Task: estimate the HSE06 result for Ag2TlBiCl6 [R3, No. 146].
Answer: calculated widest gap near the Fermi level 3.975 eV and calculated gap between filled and empty levels 3.975 eV

Task: estimate the optB86b-vdW result for Cd at the Ga position (Cd_Ga) in Ba2InGaO5 [Ima2, No. 46] (1 of 4 replaced) (remark: doubtful: it includes the strain energy of another functional's geometry).
Answer: substitution energy 4.11 eV

Task: estimate the OFR2 result for Ag at the Cu position (Ag_Cu) in Ti3Cu2Al [P4/mmm, No. 123] (1 of 8 replaced).
Answer: density of states within about 0.4 eV of the Fermi level 1.059 states/eV per atom

Task: estimate the PBEsol result for Hf substituting for Mo in Nb2TiMoC4 [I-4m2] (1 in 4).
Answer: substitution energy -2.12 eV

Task: estimate the r2SCAN result for Cu at the Zn position (Cu_Zn) (site 5 of 6) in Zn6STe5 [Pm, No. 6] (1 of 12 replaced).
Answer: substitution energy 1.21 eV

Q: What does PBEsol give for a neutral Cu vacancy (V_Cu) (4-fold site) in Mn3Cu3Se8 [R-3m, No. 166] (28-atom simulation cell, with respect to the elemental phases)?
A: The formation energy is 0.36 eV.

Q: What does HSE06 give for a neutral Au vacancy (V_Au) in Pt9AuCu2 [P4/mmm, No. 123] (48-atom supercell)?
A: The density of states within about 0.4 eV of the Fermi level is 0.614 states/eV per atom.

Q: What does PBEsol give for a neutral Pd vacancy (V_Pd) in PtPdNi2 [Cm, No. 8] (36-atom supercell) (remark: doubtful: it relaxed to a cell whose proportions differ from the given one's by over 8%)?
A: The density of states within about 0.4 eV of the Fermi level is 1.509 states/eV per atom, the spin polarisation near the Fermi level is -57.12 %, the net spin moment of the cell is 18.42 μB and the largest spin moment on one atom is 0.854 μB.

Q: What does PBEsol give for Hf at the Ti position (Hf_Ti) in TiVRu [I4mm, No. 107] (1 of 9 replaced)?
A: The density of states within about 0.4 eV of the Fermi level is 0.541 states/eV per atom.

Task: estimate the r2SCAN result for Ti2Co2NiSi4 [P-3m1].
Answer: formation energy -0.52 eV per atom

Q: What does r2SCAN+rVV10 give for FePd9Ag2 [P4/mmm, No. 123]?
A: The density of states within about 0.4 eV of the Fermi level is 0.810 states/eV per atom, the spin polarisation near the Fermi level is -26.16 % and the largest spin moment on one atom is 3.609 μB.

Task: estimate the DSH result for the neutral Rb self-interstitial (Rb_i) in RbMg4Sb3 [R-3m, No. 166] (32-atom supercell).
Answer: calculated widest gap near the Fermi level 0.658 eV and largest spin moment on one atom 0.027 μB

Q: What does r2SCAN give for LaGa6 [P4/nbm, No. 125]?
A: The lattice constant a is 6.085 Å and the lattice constant c is 7.691 Å.
Experimentally, it has a = 6.094, c = 7.692 Å (Ga6Pu type).

Q: What does PBEsol give for Bi substituting for Te in stannite Cu2ZnSiTe4 [I-42m] (1 in 16) (remark: doubtful)?
A: The substitution energy is 1.11 eV.

Q: What does LDA give for Y3Ir2AgIn3 [P31m]?
A: The density of states within about 0.4 eV of the Fermi level is 0.612 states/eV per atom.

Q: What does r2SCAN+rVV10 give for a neutral Sc vacancy (V_Sc) (site 1 of 2) in Sc4In3N7 [Immm, No. 71] (28-atom simulation cell, with respect to the elemental phases)?
A: The formation energy is 10.21 eV.

Q: What does MACE-MPA-0 (machine-learned potential) give for Sb at the Sn position (Sb_Sn) (site 2 of 2) in Sn3Si5 [I-42m, No. 121] (1 of 15 replaced)?
A: The substitution energy is 0.24 eV.

Task: estimate the r2SCAN result for the (110) face of SrZrPt2 [P4/mmm, No. 123] (4.8 Å thick).
Answer: surface energy 0.92 J/m²

Task: estimate the MACE-MPA-0 (machine-learned potential) result for TiW2CrN2 [P4mm, No. 99].
Answer: formation energy -0.68 eV per atom

Q: What does r2SCAN give for neutral O in an interstitial position (O_i) in Hf3TiS4Se4 [P-3m1, No. 164] (36-atom simulation cell, with respect to the elemental phases) (remark: doubtful: it includes the strain energy of another functional's geometry)?
A: The formation energy is -1.40 eV.

Task: estimate the PBEsol+DMFT result for Fe substituting for W in W2B [I4/mcm] (25% Fe).
Answer: largest lasting moment of a d shell in the paramagnet 0.641 μB and largest instantaneous moment of a d shell 1.907 μB

Task: estimate the HSE06 result for neutral antisite Pt on the Nb sublattice (Pt_Nb) in Nb2PtPd9 [P4/mmm, No. 123] (24-atom supercell).
Answer: density of states within about 0.4 eV of the Fermi level 0.411 states/eV per atom

Task: estimate the r2SCAN result for the (110) face of CuIn3 [P2_1/m, No. 11] (7.1 Å thick).
Answer: surface energy 0.54 J/m²

Task: estimate the r2SCAN result for the (110) face of Ti3MoCu2 [P4/mmm, No. 123] (4.4 Å thick).
Answer: surface energy 2.03 J/m²

Q: What does PBEsol give for the (10-10) surface of Mn3Ni [P63/mmc] (12.8 Å film)?
A: The density of states within about 0.2 eV of the Fermi level is 0.821 states/eV per atom.

Q: What does r2SCAN give for a 2D form of TaMn2S6 [C2/m, No. 12] (layer count 2) (remark: doubtful: the k-mesh, or the interpolation on it, may be too coarse)?
A: The magnetic moment is 0.58 μB per atom.

Q: What does HSE06 give for YZnAsO [R-3m, No. 166]?
A: The electron effective mass is 0.34 electron masses.

Q: What does r2SCAN give for the (100) face of TiIrAu [C2/m, No. 12] (17.4 Å thick)?
A: The mean distance to the nearest neighbour is 2.643 Å, the distance between the film's outermost nuclei is 16.31 Å and the shortest distance between two atoms is 2.547 Å.

Q: What does PBEsol give for Fe at the Co position (Fe_Co) in CoSi4 [P3_121, No. 152] (1 of 6 replaced)?
A: The density of states within about 0.4 eV of the Fermi level is 0.237 states/eV per atom.

Task: estimate the PBEsol result for the (110) surface of Sc4CoNi3 [P4/mmm] (11.0 Å film).
Answer: magnetic moment 0.00 μB per atom

Task: estimate the HSE12s result for a (100) surface slab of CoSn2 (~13 Å thick, outermost Sn replaced by Ge).
Answer: calculated band gap 0.00 eV

Q: What does GAM give for V2MoRu [P4/mmm, No. 123]?
A: The density of states within about 0.4 eV of the Fermi level is 0.660 states/eV per atom.